Simulation summary

When ScIn₃O₆ (R3, No. 146) is calculated with r2SCAN, the rigidity modulus is 72 GPa and the elastic modulus (E) is 190 GPa.
We ran r2SCAN on HfNi₄As₂ (P4₂/mnm, No. 136) and found that its rigidity modulus is 65 GPa and its elastic modulus (E) is 175 GPa.
When Th₂CoGe₂ (C2/m, No. 12) is calculated with r2SCAN, the rigidity modulus is 45 GPa and the elastic modulus (E) is 116 GPa.
When Ti₈C₂N₅ (P4₁2₁2, No. 92) is calculated with r2SCAN, the rigidity modulus is 175 GPa and the elastic modulus (E) is 425 GPa.
When PrPtGa₂ (Cmcm, No. 63) is calculated with r2SCAN, the rigidity modulus is 42 GPa and the elastic modulus (E) is 109 GPa.
When Li₇Sr₈Mg₃Ga₈Al₁₄N₃₁ (P1, No. 1) is calculated with r2SCAN, the rigidity modulus is 82 GPa and the elastic modulus (E) is 202 GPa.
We ran r2SCAN on ordered Ge₀.₂₅Si₀.₇₅ (R3̄m, No. 166) and found that its rigidity modulus is 66 GPa and its elastic modulus (E) is 159 GPa.
When Ti7TcO16 (C2/c) is calculated with r2SCAN, the rigidity modulus is 62 GPa and the elastic modulus (E) is 169 GPa.
We ran r2SCAN on AuTi₁₅O₃₂ (P1̄, No. 2) and found that its rigidity modulus is 99 GPa and its elastic modulus (E) is 254 GPa.
When Ti₂Ge (I4/mmm, No. 139) is calculated with r2SCAN, the rigidity modulus is 66 GPa and the elastic modulus (E) is 169 GPa.
We ran PBEsol on W₃NiGa₂C (Fd3̄m, No. 227) and found that its rigidity modulus is 133 GPa and its elastic modulus (E) is 344 GPa.
We ran r2SCAN on MgTiN2 (R-3m) and found that its rigidity modulus is 170 GPa and its elastic modulus (E) is 405 GPa.
We ran r2SCAN on Ac₂Pd₆Si (Fm3̄m, No. 225) and found that its rigidity modulus is 10.4 GPa and its elastic modulus (E) is 30.4 GPa.
We ran r2SCAN on NiIrGe₂ (P2₁/m, No. 11) and found that its rigidity modulus is 80 GPa and its elastic modulus (E) is 208 GPa.
We ran r2SCAN+rVV10 on Mg12Zn3MoTe16 (I-42m) and found that its rigidity modulus is 13 GPa and its elastic modulus (E) is 36 GPa.
When Ba2Sc12Pd10CuSb12S2 (Pmm2) is calculated with r2SCAN, the rigidity modulus is 42 GPa and the elastic modulus (E) is 109 GPa.
When PdAl₄F₁₅ (P1̄, No. 2) is calculated with r2SCAN, the rigidity modulus is 56 GPa and the elastic modulus (E) is 122 GPa.
We ran r2SCAN on IrPt3Pb4 (P21/m) and found that its rigidity modulus is 40 GPa and its elastic modulus (E) is 107 GPa.
When L12 Ni₃Ge is calculated with r2SCAN, the rigidity modulus is 99 GPa and the elastic modulus (E) is 257 GPa.
We ran r2SCAN+rVV10 on Hg2In8SnSe3S13 (Cm) and found that its rigidity modulus is 23 GPa and its elastic modulus (E) is 61 GPa.
We ran r2SCAN on HoWO₄Cl (P4/nmm, No. 129) and found that its rigidity modulus is 15 GPa and its elastic modulus (E) is 41 GPa.
When MgTa₆O₁₆ (Pm, No. 6) is calculated with r2SCAN, the rigidity modulus is 88 GPa and the elastic modulus (E) is 236 GPa.
When LiNiSn (F-43m) is calculated with r2SCAN+rVV10, the rigidity modulus is 21 GPa and the elastic modulus (E) is 57 GPa.
When Hf₃Au₂N₂ (Pmmn, No. 59) is calculated with r2SCAN, the rigidity modulus is 82 GPa and the elastic modulus (E) is 216 GPa.